DFT results

r²SCAN+rVV10 predicts that HBr adsorbed on GaN(0001), with three F for every four top Ga atoms (coverage 0.95 per nm², reacted: split into Br (on Ga) and H (on F), 1 Br-H bond opened) (remark: the slab has an unscreened polarization field) has a shortest adsorbate–surface Br–Ga distance of 2.57 angstrom and a shortest adsorbate–surface H–F distance of 1.05 angstrom.